Relaxed structures from a DFT study of these cases, among others:
- the reaction 1/2 F2(g) → F(surface) on initially bare ZrN(100), after adsorbing 1.2 F per nm²
- the reaction F(g) → F(surface) on initially bare ZrN(100), after adsorbing 1.2 F per nm²
- the reaction HF(g) → F(surface) + 1/2 H2(g) on initially bare ZrN(100), after adsorbing 1.2 F per nm²
- the removal of one surface atom as ZrF(g) on initially bare ZrN(100), after adsorbing 1.2 F per nm²
- the removal of one surface atom as Zr(g) on bare ZrN(100)
- the reaction 1/2 F2(g) → F(surface) on initially bare ZrN(100), after adsorbing 2.4 F per nm²
- the reaction F(g) → F(surface) on initially bare ZrN(100), after adsorbing 2.4 F per nm²
- the reaction HF(g) → F(surface) + 1/2 H2(g) on initially bare ZrN(100), after adsorbing 2.4 F per nm²

They can include metastable forms and reference structures, such as a clean host or a free molecule. Learned potentials proposed many of the starting structures, and made any amorphous part.

The surface at one coverage (1 F, 32 N and 32 Zr atoms), relaxed in r2SCAN+rVV10 with the first 32 atoms held:
65
Lattice="9.1544 0 0 0 9.1544 0 0 0 26" pbc="T T F"
N 0 0 2
Zr 2.289 0 2
N 4.577 0 2
Zr 6.866 0 2
Zr 0 2.289 2
N 2.289 2.289 2
Zr 4.577 2.289 2
N 6.866 2.289 2
N 0 4.577 2
Zr 2.289 4.577 2
N 4.577 4.577 2
Zr 6.866 4.577 2
Zr 0 6.866 2
N 2.289 6.866 2
Zr 4.577 6.866 2
N 6.866 6.866 2
Zr 0 0 4.289
N 2.289 0 4.289
Zr 4.577 0 4.289
N 6.866 0 4.289
N 0 2.289 4.289
Zr 2.289 2.289 4.289
N 4.577 2.289 4.289
Zr 6.866 2.289 4.289
Zr 0 4.577 4.289
N 2.289 4.577 4.289
Zr 4.577 4.577 4.289
N 6.866 4.577 4.289
N 0 6.866 4.289
Zr 2.289 6.866 4.289
N 4.577 6.866 4.289
Zr 6.866 6.866 4.289
N 0 0 6.62
Zr 2.285 0 6.575
N 4.577 0 6.599
Zr 6.869 0 6.575
Zr 0 2.312 6.563
N 2.286 2.292 6.607
Zr 4.577 2.292 6.575
N 6.869 2.292 6.607
Zr 2.265 4.577 6.563
N 4.577 4.577 6.62
Zr 6.89 4.577 6.563
Zr 0 6.842 6.563
N 2.286 6.863 6.607
Zr 4.577 6.863 6.575
N 6.869 6.863 6.607
N 0 4.577 6.654
Zr 0 0 8.768
Zr 4.577 0 8.769
Zr 2.298 2.28 8.766
Zr 6.856 2.28 8.766
Zr 4.577 4.577 8.768
Zr 2.297 6.875 8.766
Zr 6.857 6.875 8.766
N 2.284 0 8.918
N 6.871 0 8.918
N 0 2.285 8.862
N 4.577 2.293 8.918
N 2.292 4.577 8.862
N 6.862 4.577 8.862
N 0 6.87 8.862
N 4.577 6.861 8.918
Zr 0 4.577 9.051
F 0.001 4.577 11.014

A gas (1 F and 1 Zr atoms, net moment 3 μB), relaxed in r2SCAN+rVV10:
2
pbc="F F F"
Zr 0.05 0.031 -0.947
F -0.05 -0.031 0.947

The surface at one coverage (2 F, 32 N and 32 Zr atoms), relaxed in r2SCAN+rVV10 with the first 32 atoms held:
66
Lattice="9.1544 0 0 0 9.1544 0 0 0 26" pbc="T T F"
N 0 0 2
Zr 2.289 0 2
N 4.577 0 2
Zr 6.866 0 2
Zr 0 2.289 2
N 2.289 2.289 2
Zr 4.577 2.289 2
N 6.866 2.289 2
N 0 4.577 2
Zr 2.289 4.577 2
N 4.577 4.577 2
Zr 6.866 4.577 2
Zr 0 6.866 2
N 2.289 6.866 2
Zr 4.577 6.866 2
N 6.866 6.866 2
Zr 0 0 4.289
N 2.289 0 4.289
Zr 4.577 0 4.289
N 6.866 0 4.289
N 0 2.289 4.289
Zr 2.289 2.289 4.289
N 4.577 2.289 4.289
Zr 6.866 2.289 4.289
Zr 0 4.577 4.289
N 2.289 4.577 4.289
Zr 4.577 4.577 4.289
N 6.866 4.577 4.289
N 0 6.866 4.289
Zr 2.289 6.866 4.289
N 4.577 6.866 4.289
Zr 6.866 6.866 4.289
Zr 2.256 0 6.559
N 4.577 0 6.618
Zr 6.898 0 6.56
Zr 0 2.289 6.567
N 2.285 2.289 6.612
Zr 4.577 2.289 6.577
N 6.87 2.289 6.612
Zr 2.256 4.577 6.559
N 4.577 4.577 6.618
Zr 6.898 4.577 6.56
Zr 0 6.866 6.567
N 2.285 6.866 6.612
Zr 4.577 6.866 6.577
N 6.87 6.866 6.612
N 0 0 6.657
N 0 4.577 6.657
Zr 4.577 0 8.768
N 0 2.289 8.823
Zr 2.309 2.289 8.765
Zr 6.845 2.289 8.765
Zr 4.577 4.577 8.768
N 0 6.866 8.823
Zr 2.309 6.866 8.765
Zr 6.845 6.866 8.765
N 2.289 0 8.861
N 6.865 0 8.861
N 4.577 2.289 8.923
N 2.289 4.577 8.861
N 6.865 4.577 8.861
N 4.577 6.866 8.923
Zr 0 0 9.062
Zr 0 4.577 9.062
F -0.001 0.002 11.006
F -0.001 4.576 11.006

The surface at one coverage (4 F, 32 N and 32 Zr atoms), relaxed in r2SCAN+rVV10 with the first 32 atoms held:
68
Lattice="9.1544 0 0 0 9.1544 0 0 0 26" pbc="T T F"
N 0 0 2
Zr 2.289 0 2
N 4.577 0 2
Zr 6.866 0 2
Zr 0 2.289 2
N 2.289 2.289 2
Zr 4.577 2.289 2
N 6.866 2.289 2
N 0 4.577 2
Zr 2.289 4.577 2
N 4.577 4.577 2
Zr 6.866 4.577 2
Zr 0 6.866 2
N 2.289 6.866 2
Zr 4.577 6.866 2
N 6.866 6.866 2
Zr 0 0 4.289
N 2.289 0 4.289
Zr 4.577 0 4.289
N 6.866 0 4.289
N 0 2.289 4.289
Zr 2.289 2.289 4.289
N 4.577 2.289 4.289
Zr 6.866 2.289 4.289
Zr 0 4.577 4.289
N 2.289 4.577 4.289
Zr 4.577 4.577 4.289
N 6.866 4.577 4.289
N 0 6.866 4.289
Zr 2.289 6.866 4.289
N 4.577 6.866 4.289
Zr 6.866 6.866 4.289
N 0 0 6.626
Zr 2.289 0 6.559
N 4.577 0 6.626
Zr 6.866 0 6.559
Zr 0 2.289 6.559
Zr 4.577 2.289 6.559
N 0 4.577 6.626
Zr 2.289 4.577 6.559
N 4.577 4.577 6.626
Zr 6.866 4.577 6.559
Zr 0 6.866 6.559
Zr 4.577 6.866 6.559
N 2.288 2.289 6.652
N 6.866 2.288 6.652
N 2.289 6.866 6.652
N 6.866 6.866 6.652
Zr 0 0 8.767
N 2.289 0 8.823
Zr 4.577 0 8.767
N 6.866 0 8.823
N 0 2.289 8.823
N 4.577 2.289 8.823
Zr -0.001 4.577 8.767
N 2.289 4.577 8.823
Zr 4.578 4.577 8.767
N 6.866 4.577 8.823
N 0 6.866 8.823
N 4.577 6.866 8.823
Zr 2.289 2.289 9.069
Zr 6.866 2.288 9.068
Zr 2.289 6.865 9.069
Zr 6.866 6.866 9.068
F 2.288 2.29 10.989
F 6.865 2.29 10.989
F 2.288 6.867 10.989
F 6.865 6.866 10.989

The surface at one coverage (6 F, 32 N and 32 Zr atoms), relaxed in r2SCAN+rVV10 with the first 32 atoms held:
70
Lattice="9.1544 0 0 0 9.1544 0 0 0 26" pbc="T T F"
N 0 0 2
Zr 2.289 0 2
N 4.577 0 2
Zr 6.866 0 2
Zr 0 2.289 2
N 2.289 2.289 2
Zr 4.577 2.289 2
N 6.866 2.289 2
N 0 4.577 2
Zr 2.289 4.577 2
N 4.577 4.577 2
Zr 6.866 4.577 2
Zr 0 6.866 2
N 2.289 6.866 2
Zr 4.577 6.866 2
N 6.866 6.866 2
Zr 0 0 4.289
N 2.289 0 4.289
Zr 4.577 0 4.289
N 6.866 0 4.289
N 0 2.289 4.289
Zr 2.289 2.289 4.289
N 4.577 2.289 4.289
Zr 6.866 2.289 4.289
Zr 0 4.577 4.289
N 2.289 4.577 4.289
Zr 4.577 4.577 4.289
N 6.866 4.577 4.289
N 0 6.866 4.289
Zr 2.289 6.866 4.289
N 4.577 6.866 4.289
Zr 6.866 6.866 4.289
Zr 2.252 0 6.554
Zr 6.903 0 6.554
Zr 0 2.289 6.571
Zr 4.577 2.289 6.551
Zr 2.252 4.577 6.554
Zr 6.903 4.577 6.554
Zr 0 6.866 6.571
Zr 4.577 6.866 6.551
N 0 0 6.659
N 4.577 0 6.67
N 2.288 2.289 6.654
N 6.867 2.289 6.654
N 0 4.577 6.659
N 4.577 4.577 6.67
N 2.288 6.866 6.654
N 6.867 6.866 6.654
N 2.3 0 8.791
Zr 4.577 0 8.786
N 6.854 0 8.792
N 0 2.289 8.791
N 4.577 2.289 8.789
N 2.3 4.577 8.792
Zr 4.577 4.577 8.786
N 6.854 4.577 8.791
N 0 6.866 8.791
N 4.577 6.866 8.789
Zr 0 0 9.076
Zr 2.297 2.289 9.074
Zr 6.858 2.289 9.074
Zr 0 4.577 9.076
Zr 2.297 6.866 9.074
Zr 6.858 6.866 9.074
F 0 0 10.968
F 2.448 2.288 10.968
F 6.706 2.289 10.968
F 0 4.577 10.968
F 2.448 6.866 10.968
F 6.706 6.865 10.968

The surface at one coverage (8 F, 32 N and 32 Zr atoms), relaxed in r2SCAN+rVV10 with the first 32 atoms held:
72
Lattice="9.1544 0 0 0 9.1544 0 0 0 26" pbc="T T F"
N 0 0 2
Zr 2.289 0 2
N 4.577 0 2
Zr 6.866 0 2
Zr 0 2.289 2
N 2.289 2.289 2
Zr 4.577 2.289 2
N 6.866 2.289 2
N 0 4.577 2
Zr 2.289 4.577 2
N 4.577 4.577 2
Zr 6.866 4.577 2
Zr 0 6.866 2
N 2.289 6.866 2
Zr 4.577 6.866 2
N 6.866 6.866 2
Zr 0 0 4.289
N 2.289 0 4.289
Zr 4.577 0 4.289
N 6.866 0 4.289
N 0 2.289 4.289
Zr 2.289 2.289 4.289
N 4.577 2.289 4.289
Zr 6.866 2.289 4.289
Zr 0 4.577 4.289
N 2.289 4.577 4.289
Zr 4.577 4.577 4.289
N 6.866 4.577 4.289
N 0 6.866 4.289
Zr 2.289 6.866 4.289
N 4.577 6.866 4.289
Zr 6.866 6.866 4.289
N 6.866 6.875 6.499
Zr 4.611 2.269 6.581
N 6.866 2.286 6.609
Zr 9.121 2.269 6.58
Zr 2.289 4.58 6.591
Zr 6.866 4.608 6.568
N 2.289 6.866 6.633
Zr 4.637 6.885 6.572
Zr 9.095 6.885 6.572
Zr 2.289 9.148 6.56
Zr 6.866 9.126 6.6
N 4.582 0 6.658
N 9.149 0 6.658
N 2.289 2.284 6.686
N 0.002 4.579 6.69
N 4.576 4.579 6.69
N 6.866 0.15 8.745
N 0.13 6.851 8.724
N 4.447 6.851 8.724
N 4.585 2.268 8.791
N 9.147 2.268 8.791
N 6.866 4.447 8.753
N 2.288 9.15 8.804
Zr 2.288 2.203 8.87
N 2.289 4.581 8.943
Zr 4.72 4.694 8.874
Zr 9.012 4.694 8.874
Zr 2.289 6.928 8.859
Zr 6.866 2.287 9.122
Zr 4.71 9.047 9.058
Zr 9.021 9.047 9.058
F 6.866 2.388 11.029
F 2.289 2.579 11.011
F 0.281 4.613 11.004
F 4.296 4.614 11.004
F 2.288 6.579 11.01
F 4.581 9.036 10.963
F 9.148 9.035 10.963
Zr 2.289 4.579 11.379
F 2.29 4.574 13.258

The surface at one coverage (12 F, 32 N and 32 Zr atoms), relaxed in r2SCAN+rVV10 with the first 32 atoms held:
76
Lattice="9.1544 0 0 0 9.1544 0 0 0 26" pbc="T T F"
N 0 0 2
Zr 2.289 0 2
N 4.577 0 2
Zr 6.866 0 2
Zr 0 2.289 2
N 2.289 2.289 2
Zr 4.577 2.289 2
N 6.866 2.289 2
N 0 4.577 2
Zr 2.289 4.577 2
N 4.577 4.577 2
Zr 6.866 4.577 2
Zr 0 6.866 2
N 2.289 6.866 2
Zr 4.577 6.866 2
N 6.866 6.866 2
Zr 0 0 4.289
N 2.289 0 4.289
Zr 4.577 0 4.289
N 6.866 0 4.289
N 0 2.289 4.289
Zr 2.289 2.289 4.289
N 4.577 2.289 4.289
Zr 6.866 2.289 4.289
Zr 0 4.577 4.289
N 2.289 4.577 4.289
Zr 4.577 4.577 4.289
N 6.866 4.577 4.289
N 0 6.866 4.289
Zr 2.289 6.866 4.289
N 4.577 6.866 4.289
Zr 6.866 6.866 4.289
N 9.141 0.004 6.518
N 2.287 6.853 6.521
N 6.909 6.885 6.533
N 2.281 2.287 6.619
Zr 4.543 2.262 6.643
N 6.869 2.279 6.608
Zr 6.88 4.584 6.573
Zr 4.582 6.884 6.65
N 4.54 9.144 6.636
Zr 6.867 9.153 6.641
Zr 0.025 2.243 6.652
N 0.012 4.603 6.672
Zr 2.285 4.595 6.731
N 4.574 4.577 6.682
Zr 0.007 6.931 6.675
Zr 2.261 9.126 6.66
N 2.316 0.065 8.707
N 6.592 0.107 8.685
N 4.928 6.807 8.677
N 4.591 2.353 8.769
N 9.129 2.469 8.753
N 6.871 4.456 8.76
N 9.049 6.824 8.81
N 2.279 4.381 8.892
Zr 4.684 4.621 8.918
Zr 9.084 4.58 8.913
Zr 6.933 2.179 9.119
Zr 4.498 9.037 9.195
Zr 2.221 2.154 9.415
Zr 6.928 7.159 9.499
Zr 0.976 8.173 10.029
F 2.75 6.984 10.219
F 3.595 0.935 10.725
F 8.211 8.492 10.66
F 1.02 0.96 10.771
F 5.465 8.209 10.793
F 4.265 4.941 10.946
F 6.84 2.224 11.011
F 0.308 4.631 10.979
F 7.055 6.069 11.065
F 2.351 3.15 11.28
Zr 2.251 5.227 11.328
F 1.006 6.935 11.726
F 2.618 5.21 13.16

The surface at one coverage (16 F, 32 N and 32 Zr atoms), relaxed in r2SCAN+rVV10 with the first 32 atoms held:
80
Lattice="9.1544 0 0 0 9.1544 0 0 0 26" pbc="T T F"
N 0 0 2
Zr 2.289 0 2
N 4.577 0 2
Zr 6.866 0 2
Zr 0 2.289 2
N 2.289 2.289 2
Zr 4.577 2.289 2
N 6.866 2.289 2
N 0 4.577 2
Zr 2.289 4.577 2
N 4.577 4.577 2
Zr 6.866 4.577 2
Zr 0 6.866 2
N 2.289 6.866 2
Zr 4.577 6.866 2
N 6.866 6.866 2
Zr 0 0 4.289
N 2.289 0 4.289
Zr 4.577 0 4.289
N 6.866 0 4.289
N 0 2.289 4.289
Zr 2.289 2.289 4.289
N 4.577 2.289 4.289
Zr 6.866 2.289 4.289
Zr 0 4.577 4.289
N 2.289 4.577 4.289
Zr 4.577 4.577 4.289
N 6.866 4.577 4.289
N 0 6.866 4.289
Zr 2.289 6.866 4.289
N 4.577 6.866 4.289
Zr 6.866 6.866 4.289
N 9.108 0.012 6.548
N 2.275 2.287 6.52
N 6.853 2.283 6.5
N 0.007 4.61 6.51
N 4.64 4.569 6.513
N 2.297 6.879 6.546
N 4.565 9.126 6.52
Zr 6.845 0.006 6.744
Zr 4.589 2.262 6.741
Zr 9.13 2.328 6.736
N 6.88 6.845 6.706
Zr 2.275 0.017 6.822
Zr 6.882 4.544 6.797
Zr 2.3 4.576 6.752
Zr 4.547 6.841 6.923
Zr 0.055 6.87 6.88
N 2.674 4.3 8.625
N 1.871 0.359 8.7
N 4.508 2.229 8.762
N 9.117 2.401 8.754
N 6.81 4.619 8.832
N 6.913 9.053 8.77
N 4.8 6.521 8.883
N 9.084 7.124 8.881
Zr 6.908 6.8 9.216
Zr 2.211 2.367 9.343
Zr 9.095 0.262 9.403
Zr 4.562 4.417 9.494
F 4.162 8.818 9.616
Zr 5.615 1.021 10.034
Zr 8.031 3.542 10.261
F 0.72 4.503 10.35
F 7.628 1.423 10.721
F 5.934 3.054 10.76
F 2.779 5.856 10.779
F 1.069 1.556 10.886
F 3.348 3.18 10.893
F 7.88 5.832 10.891
Zr 0.789 6.54 10.91
F 6.227 7.788 10.98
Zr 4.184 7.391 11.217
F 2.211 8.088 11.187
F 8.899 8.336 11.199
F 5.124 5.477 11.266
F 4.731 0.389 11.772
F 8.198 3.553 12.15
F 0.619 6.197 12.743
F 4.093 7.215 13.077

The surface at one coverage (24 F, 32 N and 32 Zr atoms), relaxed in r2SCAN+rVV10 with the first 32 atoms held:
88
Lattice="9.1544 0 0 0 9.1544 0 0 0 26" pbc="T T F"
N 0 0 2
Zr 2.289 0 2
N 4.577 0 2
Zr 6.866 0 2
Zr 0 2.289 2
N 2.289 2.289 2
Zr 4.577 2.289 2
N 6.866 2.289 2
N 0 4.577 2
Zr 2.289 4.577 2
N 4.577 4.577 2
Zr 6.866 4.577 2
Zr 0 6.866 2
N 2.289 6.866 2
Zr 4.577 6.866 2
N 6.866 6.866 2
Zr 0 0 4.289
N 2.289 0 4.289
Zr 4.577 0 4.289
N 6.866 0 4.289
N 0 2.289 4.289
Zr 2.289 2.289 4.289
N 4.577 2.289 4.289
Zr 6.866 2.289 4.289
Zr 0 4.577 4.289
N 2.289 4.577 4.289
Zr 4.577 4.577 4.289
N 6.866 4.577 4.289
N 0 6.866 4.289
Zr 2.289 6.866 4.289
N 4.577 6.866 4.289
Zr 6.866 6.866 4.289
N 6.87 2.286 6.536
N 9.132 4.582 6.54
N 6.885 6.857 6.545
Zr 6.919 9.144 6.545
N 9.152 9.151 6.541
N 2.262 2.29 6.634
Zr 4.61 2.289 6.644
Zr 9.106 2.285 6.553
Zr 6.913 4.574 6.579
N 2.276 6.888 6.622
Zr 9.129 6.865 6.586
Zr 2.252 0.014 6.657
Zr 2.226 4.578 6.663
N 4.587 4.562 6.655
Zr 4.607 6.852 6.68
N 4.615 9.153 6.684
F 0.22 2.278 8.629
F 6.677 9.119 8.639
N 2.523 0.034 8.73
N 4.347 2.217 8.749
N 2.439 4.453 8.694
F 6.582 4.505 8.661
N 4.348 6.687 8.697
F 0.354 6.824 8.665
Zr 4.63 0.164 9.145
Zr 4.486 4.618 9.122
Zr 2.256 2.395 9.213
Zr 2.381 7.134 9.3
F 3.853 8.163 10.662
F 3.392 3.453 10.804
N 6.818 7.314 10.797
F 1.196 7.871 10.889
F 5.694 0.815 10.972
F 1.193 1.994 11.019
F 5.228 5.027 11.081
F 2.872 5.913 11.064
N 7.651 7.302 11.5
F 3.293 1.123 11.782
F 0.36 5.48 11.781
Zr 3.747 4.712 12.558
F 0.022 0.067 12.678
F 4.92 3.018 12.827
Zr 0.705 7.101 12.772
Zr 5.087 0.862 12.944
N 8.712 2.917 12.951
N 7.887 3.63 12.973
Zr 1.61 1.331 13.055
F 5.091 8.129 13.135
F 2.303 3.347 13.157
F 2.187 8.469 13.346
F 2.265 5.92 13.507
F 6.697 1.201 13.886
F 4.877 5.444 13.858
F 3.518 1.227 14.193
F 8.672 6.917 14.223
F 0.986 1.564 14.816
